Computed values

formula & space group & method & result \\
\hline
CrBAsO & Pmc2₁ & r2SCAN & closest B–O contact distance 1.53 Å; closest B–As contact distance 2.12 Å; closest Cr–O contact distance 2.14 Å \\
Ga₂SrAs₂O₇ & R32 & r2SCAN & closest Ga–O contact distance 1.76 Å; closest As–O contact distance 1.79 Å; closest Sr–O contact distance 2.59 Å \\
ZnCa₂P₂ & Cmc2₁ & r2SCAN & closest Zn–P contact distance 2.41 Å; closest Ca–P contact distance 2.81 Å \\
strontium orthoplumbate & Pbam & r2SCAN & closest Pb–O contact distance 2.12 Å; closest Sr–O contact distance 2.52 Å \\
Fe₂MnF₆ & P4₂/mnm & r²SCAN+U & closest Fe–F contact distance 2.01 Å; closest Mn–F contact distance 2.07 Å \\
TiCaGe₂O₇ & C2 & r2SCAN & closest Ge–O contact distance 1.72 Å; closest Ti–O contact distance 1.92 Å; closest Ca–O contact distance 2.25 Å \\
SrBa₃O₄ & Cmmm & r2SCAN & closest Sr–O contact distance 2.66 Å; closest Ba–O contact distance 2.73 Å \\
Ba₆SeS₅ & C2/m & r²SCAN+rVV10 & closest Ba–S contact distance 3.16 Å; closest Ba–Se contact distance 3.26 Å \\
UB4O8 & C2/c & r²SCAN+U & closest B–O contact distance 1.44 Å; closest U–O contact distance 2.32 Å \\
Ga₂MgTe₃Se & P1 & r²SCAN+rVV10 & closest Ga–Se contact distance 2.44 Å; closest Mg–Se contact distance 2.58 Å; closest Ga–Te contact distance 2.62 Å \\
BaGa2GeSe6 & P1 & r²SCAN+rVV10 & closest Ge–Se contact distance 2.35 Å; closest Ga–Se contact distance 2.38 Å; closest Ba–Se contact distance 3.50 Å \\
indium sesquiselenide & Cc & r²SCAN+rVV10 & closest In–Se contact distance 2.52 Å \\
Sr₄SbAsO & I4mm & r²SCAN+rVV10 & closest Sr–O contact distance 2.45 Å; closest Sr–As contact distance 3.11 Å; closest Sr–Sb contact distance 3.35 Å \\
Na₃BN₂ & P2₁/c & r2SCAN & closest B–N contact distance 1.35 Å; closest Na–N contact distance 2.39 Å \\
HfTe5 & Cm & r²SCAN+rVV10 & nearest-neighbour spacing d(Te–Te) 2.90 Å; closest Hf–Te contact distance 2.92 Å \\
K₂P₂O₅F₂ & C2/c & r2SCAN & closest P–O contact distance 1.48 Å; closest P–F contact distance 1.58 Å; closest K–O contact distance 2.71 Å \\
beta-silver vanadium trioxide & Cm & r2SCAN & closest V–O contact distance 1.66 Å; closest Ag–O contact distance 2.24 Å \\
Bi4Ti3O12 & Cc & r2SCAN & closest Ti–O contact distance 1.74 Å; closest Bi–O contact distance 2.19 Å \\
MnP₄O₁₁ & P2₁/c & r²SCAN+U & closest P–O contact distance 1.46 Å; closest Mn–O contact distance 2.14 Å \\
AgTeO₅N & Pbcn & r2SCAN & closest N–O contact distance 1.25 Å; closest Te–O contact distance 1.93 Å; closest Ag–O contact distance 2.33 Å \\
AlGaO₂ & R3̄m & r2SCAN & closest Al–O contact distance 1.89 Å; closest Ga–O contact distance 2.05 Å \\
HfP₂Se₆ & R3 & r²SCAN+rVV10 & closest P–Se contact distance 2.20 Å; closest Hf–Se contact distance 2.67 Å \\
MnLaSbO₆ & P312 & r²SCAN+U & closest Mn–O contact distance 1.91 Å; closest Sb–O contact distance 1.98 Å; closest La–O contact distance 2.45 Å \\
MoTe2 & P-6m2 & r²SCAN+rVV10 & closest Mo–Te contact distance 2.72 Å \\